cubic LiFeAl$_4$O$_8$ (#216); r²SCAN+U; formation energy: -2.98 eV per atom
orthorhombic TaV$_3$O$_8$ (#71); r²SCAN+U; formation energy: -2.70 eV per atom
Ni2PdSn4 (C2/m); DFT-r2SCAN; formation energy: -0.26 eV per atom
hexagonal Na$_2$MgZnP$_2$ (#187); DFT-r2SCAN; formation energy: -0.56 eV per atom
tetragonal RbHg$_2$GaO$_4$ (#86); r²SCANh; formation energy: -1.03 eV per atom
monoclinic Ca$_2$Ti$_2$SnO$_8$ (#12); r²SCAN+rVV10; formation energy: -3.10 eV per atom
monoclinic Cd$_2$Te$_3$I$_2$Br$_2$ (#11); r²SCAN+D4; formation energy: -0.55 eV per atom
orthorhombic K$_2$GeSb$_2$ (#72); r²SCAN+rVV10; formation energy: -0.39 eV per atom
orthorhombic TiV$_4$B$_6$ (#65); DFT-r2SCAN; formation energy: -0.95 eV per atom
GaAl3N4 (I-42m); DFT-HSE06; formation energy: -1.25 eV per atom
rhombohedral NaBe$_2$AlO$_4$ (#166); DFT-r2SCAN; formation energy: -2.83 eV per atom
tetragonal NaMgCdAlTe$_4$ (#82); DFT-HSE06; formation energy: -0.81 eV per atom